First-principles data

Q: What does r2SCAN+rVV10 give for MgWO$_{3}$(TeO$_{3}$) (space group R3)?
A: The effective hole mass parallel to the ab plane is 4.5 m_0 and the effective mass of holes in the c direction is 2.6 m_0.

Q: What does DFT (r2SCAN) give for CaBiGaO$_{4}$ (space group Cmcm)?
A: The effective mass of holes in the c direction is 0.37 m_0, the hole effective mass along the b axis is 2.8 m_0 and the effective mass of holes in the a direction is 9.2 m_0.

Q: What does DFT (r2SCAN) give for ScAm2NbO6 (space group P21/c)?
A: The hole effective mass m$_{h}$* at 2° from [100] is 5.6 m_0, the effective mass of holes at 2° to the ab-plane normal is 14 m_0 and the hole effective mass along the b axis is 14 m_0.

Q: What does r2SCAN+rVV10 give for Rb$_{5}$AgPoO$_{2}$ (space group P4/mmm)?
A: The effective hole mass parallel to the ab plane is 1.9 m_0 and the effective mass of holes in the c direction is 15 m_0.

Q: What does DFT (r2SCAN) give for Cu2MgSnS4 (space group I-42m)?
A: The effective hole mass parallel to the ab plane is 0.85 m_0 and the effective mass of holes in the c direction is 1.4 m_0.

Task: estimate the DFT (r2SCAN) result for Ba$_{2}$Sn$_{3}$O$_{8}$ (space group C2/m).
Answer: hole effective mass along the b axis 1.5 m_0, effective mass of holes in the c direction 2.6 m_0 and effective mass of holes normal to the (100) plane 17 m_0

Task: estimate the DFT (r2SCAN) result for Na$_{2}$Al$_{2}$O(BO$_{3}$)$_{2}$ (space group Cc).
Answer: hole effective mass m$_{h}$* at 22° from [100] 8.1 m_0, hole effective mass along the b axis 12 m_0 and effective mass of holes at an angle of 5° to [101] 14 m_0

Q: What does r2SCAN+U+rVV10 give for Na6Mn3Cl14 (space group P3)?
A: The effective hole mass parallel to the ab plane is 49 m_0 and the effective mass of holes in the c direction is 6.4 m_0.

Task: estimate the DFT (r2SCAN) result for YAg2ScSe4 (space group P2/m).
Answer: hole effective mass along the b axis 0.25 m_0, effective mass of holes at an angle of 13° to [101] 0.40 m_0 and effective mass of holes at an angle of 14° to [10$\bar{1}$] 0.94 m_0

Q: What does r2SCAN+U give for LiNiFeF6 (space group P42nm)?
A: The effective hole mass parallel to the ab plane is 26 m_0 and the effective mass of holes in the c direction is 30 m_0.

Task: estimate the r2SCAN+U result for SrInMoF6 (space group P-31c).
Answer: effective hole mass parallel to the ab plane 1.9 m_0 and effective mass of holes in the c direction 2.1 m_0

Task: estimate the r2SCAN+rVV10 result for C$_{14}$H$_{17}$NO$_{3}$S (space group P2$_{1}$).
Answer: effective mass of holes in the a direction 9.1 m_0 and hole effective mass along the b axis 20 m_0

Task: estimate the DFT (r2SCAN) result for K$_{3}$BiPu$_{2}$O$_{9}$ (space group Cm).
Answer: hole effective mass along the b axis 12 m_0

Task: estimate the r2SCAN+rVV10 result for GdCl$_{4}$ (space group C2/m).
Answer: hole effective mass m$_{h}$* at 3° from [100] 5.0 m_0 and hole effective mass along the b axis 38 m_0

Task: estimate the DFT (r2SCAN) result for BaBeNpN$_{3}$ (space group P$\bar{1}$).
Answer: hole mass 3° off the bc-plane normal 4.4 m_0, hole effective mass at 3° from the c axis 9.5 m_0 and effective hole mass at 5 degrees from the direction perpendicular to the a–c plane 45 m_0

Task: estimate the DFT (r2SCAN) result for CaGa$_{2}$S$_{4}$ (space group Cccm).
Answer: hole effective mass along the b axis 0.51 m_0, effective mass of holes in the a direction 1.3 m_0 and effective mass of holes in the c direction 1.3 m_0

Task: estimate the r2SCAN+rVV10 result for RbSb$_{3}$Se$_{5}$ (space group P2$_{1}$/c).
Answer: hole effective mass m$_{h}$* at 11° from [100] 0.68 m_0, hole effective mass along the b axis 1.6 m_0 and effective mass of holes at 11° to the ab-plane normal 2.4 m_0

Task: estimate the r2SCAN+rVV10 result for Cs$_{4}$Sn$_{2}$Te$_{7}$ (space group C2/c).
Answer: hole effective mass along the b axis 1.7 m_0, effective mass of holes at an angle of 8° to [101] 9.9 m_0 and effective mass of holes at an angle of 16° to [10$\bar{1}$] 13 m_0

Task: estimate the DFT (r2SCAN) result for RbPb$_{2}$IO$_{6}$ (space group P2$_{1}$/c).
Answer: hole effective mass m$_{h}$* at 6° from [100] 1.4 m_0, hole effective mass along the b axis 4.3 m_0 and effective mass of holes at 6° to the ab-plane normal 4.6 m_0

Task: estimate the r2SCAN+rVV10 result for monohydrocalcite (CaCO$_{3}$·H$_{2}$O).
Answer: effective hole mass parallel to the ab plane 39 m_0

Q: What does DFT (r2SCAN) give for NaNbN$_{2}$ (space group R$\bar{3}$m)?
A: The effective hole mass parallel to the ab plane is 0.27 m_0 and the effective mass of holes in the c direction is 15 m_0.

Task: estimate the r2SCAN+rVV10 result for tetragonal Rb₂ThI₅Cl (space group #107).
Answer: effective hole mass parallel to the ab plane 1.3 m_0 and effective mass of holes in the c direction 0.79 m_0

Q: What does r2SCAN+rVV10 give for PaBr2Cl (space group Imm2)?
A: The hole effective mass along the b axis is 21 m_0 and the effective mass of holes in the a direction is 22 m_0.

Task: estimate the DFT (r2SCAN) result for RaSiO$_{3}$ (space group P2$_{1}$2$_{1}$2$_{1}$).
Answer: hole effective mass along the b axis 4.4 m_0, effective mass of holes in the a direction 4.6 m_0 and effective mass of holes in the c direction 9.5 m_0